Computed values

CaPd5Ga2 (Immm, No. 71) | r2SCAN | V/N: 17.3 Å^3/atom